Calculated properties

| Crystal | Space group | System | Method | Remark | Result |
|---|---|---|---|---|---|
| Ti2C | R-3m | (11-20) surface, 6.2 Å film | DFT (PBE) | - | density of states N(E) averaged over approximately EF ± 0.2 eV 1.252 states/eV per atom |
| MnP-type zirconium monotelluride (100) | - | thickness t = 11.1 Å | DFT (PBE) | - | density of states N(E) averaged over approximately EF ± 0.2 eV 0.817 states/eV per atom |
| tetragonal LaPdRuSn2 (100) | I-4m2, no. 119 | thickness t = 4.5 Å | DFT (PBE) | - | density of states N(E) averaged over approximately EF ± 0.2 eV 0.582 states/eV per atom |
| monoclinic TiSnSe4 | C2/m, no. 12 | freestanding sheet, 2-layer | rev-vdW-DF2 | - | density of states N(E) averaged over approximately EF ± 0.2 eV 0.264 states/eV per atom |
| ferrite (elemental iron) | - | (001) surface plane, thickness t = 5.7 Å | DFT (r2SCAN) | - | density of states N(E) averaged over approximately EF ± 0.2 eV 0.975 states/eV per atom; spin polarization P close to the Fermi level -72.60 %; maximum local spin moment 3.148 μ_B |
| Fe2PtNi | Pmmm | - | DFT (PBEsol) | - | density of states N(E) averaged over approximately EF ± 0.2 eV 0.633 states/eV per atom; Fermi-surface average of vF 4.072 10⁵ m/s; spin polarization P close to the Fermi level -40.42 %; maximum local spin moment 2.670 μ_B |
| orthorhombic PdNiSi2 (100) | Pmn21, no. 31 | thickness t = 6.8 Å | r2SCAN+rVV10 | - | density of states N(E) averaged over approximately EF ± 0.2 eV 0.413 states/eV per atom |
| MoPt | - | thin film exposing the (100) face, ~11 Å thick ({0001} of the parent hexagonal lattice), outermost Mo replaced by Re | DFT (LDA) | - | density of states N(E) averaged over approximately EF ± 0.2 eV 0.831 states/eV per atom |
| MnFeNi2 | I-4m2 | (100) surface, 5.3 Å film | DFT (PBE) | - | density of states N(E) averaged over approximately EF ± 0.2 eV 1.001 states/eV per atom; spin polarization P close to the Fermi level -44.98 %; maximum local spin moment 3.803 μ_B |
| monoclinic CoCu3 (001) | C2/c, no. 15 | thickness t = 7.0 Å | DFT (r2SCAN) | - | density of states N(E) averaged over approximately EF ± 0.2 eV 0.463 states/eV per atom; spin polarization P close to the Fermi level -23.24 %; maximum local spin moment 1.932 μ_B |
| orthorhombic W3GeSi5 (010) | Fmm2, no. 42 | thickness t = 6.9 Å | DFT (PBE) | - | density of states N(E) averaged over approximately EF ± 0.2 eV 0.702 states/eV per atom |
| trigonal In2BiTe3 (10-10) | P-3m1, no. 164 | thickness t = 11.5 Å | DFT (PBE) | doubtful | density of states N(E) averaged over approximately EF ± 0.2 eV 0.230 states/eV per atom |
| rhombohedral Hg2AsI | R3m, no. 160 | - | DFT (LDA) | - | density of states N(E) averaged over approximately EF ± 0.2 eV 0.100 states/eV per atom |
| ZrTiN2 | P4/mmm | (110) surface, 6.7 Å film | DFT (PBE) | - | density of states N(E) averaged over approximately EF ± 0.2 eV 0.440 states/eV per atom |
| cubic scandium(III) nitride (001) | - | thickness t = 17.9 Å | DFT (LDA) | - | density of states N(E) averaged over approximately EF ± 0.2 eV 0.022 states/eV per atom |
| face-centered cubic metallic silver (111) | - | thickness t = 9.4 Å | rev-vdW-DF2 | - | density of states N(E) averaged over approximately EF ± 0.2 eV 0.305 states/eV per atom |
| B2 iron monoaluminide (110) | - | thickness t = 4.0 Å | PW91 | - | density of states N(E) averaged over approximately EF ± 0.2 eV 1.017 states/eV per atom; spin polarization P close to the Fermi level -49.74 %; maximum local spin moment 2.002 μ_B |
| WMo | Pmmm | - | DFT (PBE) | - | density of states N(E) averaged over approximately EF ± 0.2 eV 0.529 states/eV per atom |
| rock salt lutetium monobismuthide (001) | - | thickness t = 18.4 Å | DFT (LDA) | - | density of states N(E) averaged over approximately EF ± 0.2 eV 0.145 states/eV per atom |
| Heusler NbRu2Al (110) | - | thickness t = 8.6 Å | DFT (LDA) | - | density of states N(E) averaged over approximately EF ± 0.2 eV 0.569 states/eV per atom |
| orthorhombic Fe2CoCu | Pmmm, no. 47 | - | DFT (PBE) | - | density of states N(E) averaged over approximately EF ± 0.2 eV 0.819 states/eV per atom; Fermi-surface average of vF 3.160 10⁵ m/s; spin polarization P close to the Fermi level -37.90 %; maximum local spin moment 2.494 μ_B |
| monoclinic Ti3Ta2NbC6 (100) | C2/m, no. 12 | thickness t = 4.7 Å | DFT (PBEsol) | - | density of states N(E) averaged over approximately EF ± 0.2 eV 0.489 states/eV per atom |
| hexagonal HfAl | P-6m2, no. 187 | - | RPBE | - | density of states N(E) averaged over approximately EF ± 0.2 eV 1.117 states/eV per atom; Fermi-surface average of vF 3.661 10⁵ m/s |
| Hf2W2N5 | C2/m | - | rev-vdW-DF2 | - | density of states N(E) averaged over approximately EF ± 0.2 eV 0.206 states/eV per atom |
| PtCuSn2 | P-3m1 | - | DFT (LDA) | - | density of states N(E) averaged over approximately EF ± 0.2 eV 0.346 states/eV per atom; Fermi-surface average of vF 9.672 10⁵ m/s |
| alpha-nickel sulphide (10-10) | - | thickness t = 11.8 Å | vdW-DF-C09 | - | density of states N(E) averaged over approximately EF ± 0.2 eV 0.709 states/eV per atom |
| MoAs2 | I4/mmm | (100) surface, 6.7 Å film | RPBE | - | density of states N(E) averaged over approximately EF ± 0.2 eV 0.585 states/eV per atom |
| orthorhombic Mn2CoO3 (001) | Immm, no. 71 | thickness t = 8.9 Å | DFT (PBE) | - | density of states N(E) averaged over approximately EF ± 0.2 eV 0.756 states/eV per atom; spin polarization P close to the Fermi level -10.06 %; maximum local spin moment 4.465 μ_B |
| orthorhombic platinum monosilicide (010) | Pnma, no. 62 | thickness t = 3.6 Å | DFT (LDA) | - | density of states N(E) averaged over approximately EF ± 0.2 eV 0.642 states/eV per atom |
| Mo2ReS3Se3 | Cm | - | optB88-vdW | - | density of states N(E) averaged over approximately EF ± 0.2 eV 0.466 states/eV per atom |
| cubic Al3Ni (111) | Pm-3m, no. 221 | thickness t = 8.9 Å | r2SCAN+rVV10 | doubtful | density of states N(E) averaged over approximately EF ± 0.2 eV 0.411 states/eV per atom |
| orthorhombic WMoSi4 (110) | Imma, no. 74 | thickness t = 3.9 Å | r2SCAN+SOC | doubtful | density of states N(E) averaged over approximately EF ± 0.2 eV 0.327 states/eV per atom |